| compound | symmetry | functional | mean atomic volume [A^3/atom] |
|---|---|---|---|
| Mn$_2$VSbO$_6$ | R$\bar{3}$ | r2SCAN+U | 12 |
| CrPdAs | P$\bar{6}$2m | DFT (PBE) | 16 |
| CeNiP2 | Pmm2 | DFT (r2SCAN) | 17 |
| NaCaCrF6 | P-31c | r2SCAN+U | 13 |